First-principles data

Within r²SCAN, C on O's site in β-Ga2O3 [C2/m] (charge +4, on the O site with 3 Ga at 1.84 to 1.94 Å, atom: C with 3 O at 1.28 to 1.30 Å, part of the defect) is found to have a ground-state q_Bader(C) of 2.32 e.
The reaction Na-O + H2O → Na-OH + H-O of one molecule with one Na-O bond in amorphous Na2Si2O5 (at one 2.48 Å bond picked for a low transition state, with the attacked Na bonded to 4 O, and the leaving O to 1 Si and 3 Na at angles of 96°, 120° and 121° to the bond) was studied in rev-vdW-DF2 on r²SCAN+rVV10 geometries (remark: not checked against measurements; a learned potential made the glass; other bonds change too; the search is unsure in glasses with a metal; includes a lasting rearrangement of the glass), where its insertion energy of the intact molecule from the gas phase to a site beside the bond in the empty glass equals -1.10 eV.
the gas-phase reaction Al(CH2CHCH2)I2 → AlI + CH2CHCH2I was studied in RPBE//PBE0-D3(BJ) (remark: not checked against measurements), where its reaction enthalpy at 298 K equals 210.5 kJ/mol.
Within r²SCAN-D4/SMD//B3LYP-D4, the oxidative reaction of CH3C(O)OOH with the Si–Si linkage of the silicon model cluster Si(SiH3)F2–SiH3 in aqueous medium (reactants plus 3 explicit H2O, etchant conc. 1 M, multistep oxidative route) (remark: this method missed its lab check; the change with temperature is unreliable) is found to have a log10 of the pseudo-first-order Eyring rate constant per bond in s⁻¹ at 80 °C and 1 mol/L etchant of 7.1.
Within LC-ωPBE-D3(BJ)/SMD//B3LYP-D4 with no outer waters, the aqueous conversion of [WO2(C2H5O2)(OH)(H2O)] (distorted octahedral, singlet, ligand bound by 1 alcohol O and 1 alcohol OH, protonated at coordinated alcohol O) to [WO2(C2H5O2)(OH)] (trigonal bipyramidal, singlet, ligand bound by 1 alcohol O and 1 alcohol OH, protonated at coordinated alcohol O) (balanced by liquid water; ligand, in any protonation state: ethylene glycol) (remark: not checked against measurements) is found to have a ΔG⦵ at 25 °C of 7.1 kJ/mol.
An ordered monolayer of the thiol C12H23F3S (R-SH → RS* + ½ H2, R = 12,12,12-trifluorododecyl) on Cu(100) (clean surface) (4.51 × 10¹⁴ molecules/cm², 2 per cell) was studied in r²SCAN+rVV10 on rev-vdW-DF2 geometries (remark: not checked against measurements), where its work function Φ of the uncoated substrate equals 4.65 eV.
Within r²SCAN-D4//ωB97X-D3(BJ), the CF3C(O)CF2⁺ + F + 2e⁻ channel in electron ionization of gaseous (CF3)2CO (parent molecule: hexafluoroacetone) is found to have a 0 K thermochemical limit for the reaction of 14.19 eV.
Within transition-state theory on optB88-vdW//r²SCAN+rVV10, the reaction [C5H4N]* + HfCl4 → Cl* + [C5H4N]HfCl3* at a full inhibitor layer of pyridine (bound by pyridine → C5H4N* + H*; 3.8 per nm²), less one molecule per cell, on bare C54-phase TiSi2(001) (at a gas pressure of 10 Pa, in a 1.57 nm² simulation cell) (remark: not checked against measurements; from a constrained structure, not a true saddle; the product can fall back, so it assumes a further step that takes 1 s; the slab has a lower form; the top may be a constrained point on the way into the layer; with estimated vibrations) is found to have a base-10 logarithm of the per-site net rate in s⁻¹ at 150 °C, assuming no competing reactions of -13.9, a base-10 logarithm of the per-site net rate in s⁻¹ at 250 °C, assuming no competing reactions of -13.9 and a base-10 logarithm of the per-site net rate in s⁻¹ at 350 °C, assuming no competing reactions of -13.9.
Within rev-vdW-DF2 on r²SCAN+rVV10 geometries, the reaction Al-O + H2O → Al-OH + H-O of one molecule with one Al-O bond in non-crystalline Al2SiO5 (search over bonds of this kind, lowest result) (remark: the same calculation in r2SCAN+rVV10 missed its lab check on reaction energies; a learned potential made the glass; the search is unsure in glasses with a metal; the attacked bond doesn't fully break) is found to have a reaction energy relative to the gas-phase molecule and the pristine glass (negative = exothermic) of -1.64 eV.
Within r²SCAN, Sn on Si's site next to interstitial O in α-quartz SiO2 [P3221] (charge 0, C1 symmetry, atom: the defect's O, with 1 O and 1 Sn as neighbours) is found to have an ωE (stiffest axis, all other atoms clamped) of 642 cm^-1, a middle principal Einstein frequency of the atom with the rest of the lattice held fixed of 603 cm^-1 and an Einstein wavenumber along the softest principal axis (all other atoms fixed) of 149 cm^-1.
Within PBE0-D3(BJ)//ωB97X-D3(BJ), the gas-phase dissociation Co(CO)2(NO)(NCMe) → Co(CO)2(NCMe) + NO (NCMe: acetonitrile) (remark: not checked against measurements) is found to have a bond dissociation energy at 0 K of 1.84 eV.
Within LDA, vacancy-compensated Hf-doped Al0.75Sc0.25N in the layered hexagonal phase, kept flat, with 12.5% Hf and 4.17% vacancies per cation site (stress-free, Al28Sc12Hf6N48 SQS supercell, one configuration) (remark: not checked against measurements) is found to have a relative energy (wurtzite phase = 0) of 29.1 meV per formula unit.
gaseous MoSF4⁺ (doublet, rearranged, cation of: tetrafluorosulfidomolybdenum) was studied in ωB97X-D3(BJ), where its Hirshfeld charge of the molybdenum atom equals 1.10 e, its Hirshfeld charge of the sulfur atom equals 0.28 e, its lowest Hirshfeld (stockholder) charge at any one fluorine centre equals -0.13 e, its maximum Hirshfeld partial charge among the F atoms equals -0.01 e, its Mo Hirshfeld spin population equals 0.83 and its S Hirshfeld spin population equals -0.04.
HfCp2Me2 adsorbed on amorphous HfO2 with 6.7 OH per nm² (non-dissociative adsorption, θ = 0.84 nm⁻²) was studied in HSE06-D3//r²SCAN+rVV10 (remark: not checked against measurements; one small patch, and a learned potential made the glass), where its adsorption energy E_ads (negative = exothermic) equals -1.51 eV.
Within TASK, Al on In's site near the interface of amorphous HfO2 on amorphous In3GaZn2O8 (3.3 Å into the amorphous In3GaZn2O8 from interface 1) (remark: one site in one model; one charge is only metastable; the glass itself may hold the carrier; the same calculation in HSE06 missed its lab check) is found to have an Et − Ev (+1/0), a-In3GaZn2O8 of -0.83 eV.
HfO2:Ca (Pca2₁, 9.38% cation-site substitution, 4.69% of O sites vacant for charge balance) (fully relaxed, one Hf29Ca3O61 special quasirandom structure (SQS), single-domain, x_1 along the long axis and x_3 along P, with P referenced to fluorite) was studied in r²SCAN (remark: not checked against measurements; the polar phase is strongly distorted; a more distorted form of the stress-free polar phase is lower), where its elastic modulus C44 equals 67 GPa, its elastic modulus C55 equals 57 GPa and its elastic modulus C66 equals 80 GPa.
A Zn atom (neighbours O at 1.92, 1.92, 1.95 and 2.11 Å; H at 1.70 Å; nearest metal Ga at 2.74 Å; 1.7 Å from the defect) at interstitial H (charge 0; as H on metal; nearest metals Zn at 1.7 Å, Ga at 2.4 Å, Zn at 2.5 Å, Ga at 2.8 Å and In at 3.0 Å) in amorphous InGaZnO4 generated with a cooling rate of 270 K/ps was studied in r²SCAN (remark: a learned potential made the glass; the structure isn't a minimum in HSE06; the isotropic part lacks core polarization; this form is never the stable one in HSE06), where its Fermi contact term a_iso for ⁶⁷Zn equals -49.6 MHz, its zinc-67 principal hyperfine parameter A of smallest magnitude equals -34.2 MHz, its intermediate-magnitude principal value of the ⁶⁷Zn hyperfine tensor equals -45.8 MHz and its zinc-67 principal hyperfine parameter A of largest magnitude equals -68.6 MHz.
Within HSE06 on r²SCAN geometries, an O atom (bonded to 4 Zn; 3.20 Å from the defect) at an O vacancy holding one H (charge -1; as H on metal; the missing O was bonded to 2 Ga and 2 Zn; nearest metals Ga at 1.3 Å, Zn at 1.8 Å, Zn at 2.1 Å, Zn at 3.2 Å and Zn at 3.4 Å) in a-Ga-Zn-O (cation ratio Ga:Zn = 1:1) (remark: such values missed their lab check; a learned potential made the glass; metals trap two of the electrons, and in HSE06 such forms are almost never as stable as charge +1) is found to have a ¹⁷O QCC (C_Q) of 0.90 MHz.
Within r²SCAN+rVV10 + harmonic transition-state theory on rescaled r²SCAN geometries and vibrations, B migration by the interstitial mechanism in Al3Sc [Pm-3m] (remark: not checked against measurements) is found to have a common logarithm of the diffusion constant in m² s⁻¹ at 100 °C of -28.8, a common logarithm of the diffusion constant in m² s⁻¹ at 400 °C of -18.6, a common logarithm of the diffusion constant in m² s⁻¹ at 800 °C of -13.9, an activation energy for diffusion from the Arrhenius slope at 400 °C of 1.69 eV and a log10 of the diffusion pre-exponential factor D0 (m²/s) at 400 °C of -5.9.
An In atom (bonded to 5 O; 2.97 Å from the defect) at an O vacancy holding two H (charge 0; as two H on metals; the missing O was bonded to 4 In; nearest metals In at 2.1 Å, In at 2.2 Å, In at 2.3 Å, In at 2.3 Å and In at 3.4 Å) in amorphous In-Ga-Zn oxide (In:Ga:Zn = 10:1:1) was studied in LAK on r²SCAN geometries (remark: such values missed their lab check, which had only other elements; a learned potential made the glass), where its C_Q (e²qQ/h) of ¹¹⁵In equals 174 MHz.
An O atom (bonded to 2 Ta at 1.86 to 1.92 Å with an angle of 154°; 4.0 Å into the amorphous Ta2O5 from the electrode's outer plane) in a stack of TiN(001)/a-Ta2O5/TiN(001) stack with 5.2 extra O atoms per nm² was studied in r²SCAN (remark: one small model of the interface), where its net atomic charge of O from Bader analysis of the ground state equals -1.19 e and its screening charge (electrons gained) on the core-hole atom in bands within roughly 1 eV of EF equals 0.00.
C on O's site in HfZrO4 [P21] (an ordered alloy, on the 2a site with 2 Zr + 2 Hf + 4 O neighbours at a mean 2.38 Å, in the growth that favours it most, with chemical potentials relative to the elements of 0 eV for C and -4.62 eV for O) was studied in r²SCAN with HSE06 band edges (remark: not checked against measurements), where its formation energy at the VBM for charge state +4 equals -6.75 eV, its formation energy at the VBM for charge state +3 equals -4.08 eV, its formation energy at the VBM for charge state +2 equals -1.21 eV, its formation energy at the VBM for charge state +1 equals 1.49 eV, its formation energy at the VBM for charge state -1 equals 7.36 eV and its formation energy at the VBM for charge state -2 equals 10.32 eV.
The reaction Si-O + HF → Si-F + H-O of one molecule with one Si-O bond in amorphous SiOCN with 11% H (modelled as Si40O40N18C10H14) (at one 1.63 Å bond picked as typical, with the attacked Si bonded to 2 O, 1 N and 1 C, and the leaving O to 2 Si at an angle of 126° to the bond) was studied in r²SCAN on r²SCAN+rVV10 geometries (remark: not checked against measurements; the glass is a bond-switching model), where its insertion energy of the intact molecule from the gas phase to a site beside the bond in the empty glass equals -0.63 eV.
The reaction N-H* + EtI → N-C2H5* + HI (EtI = iodoethane) on a-Si3N4 slab terminated by NH2 (4.3 nm⁻²) and NH (4.3 nm⁻²) (at a gas pressure of 10 Pa, in a 1.16 nm² simulation cell) was studied in transition-state theory on ωB97M-V//r²SCAN+rVV10 (remark: r2SCAN+rVV10 missed its lab check on sticking probabilities; its edge-sharing tetrahedra may be unusually reactive; one patch of a glass that a learned potential made; the adsorbed product is no minimum; the slab has a lower form), where its base-10 logarithm of the per-site net rate in s⁻¹ at 150 °C, assuming no competing reactions equals -10.8, its base-10 logarithm of the per-site net rate in s⁻¹ at 250 °C, assuming no competing reactions equals -8.7, its base-10 logarithm of the per-site net rate in s⁻¹ at 350 °C, assuming no competing reactions equals -7.2 and its base-10 logarithm of the per-site net rate in s⁻¹ at 450 °C, assuming no competing reactions equals -6.1.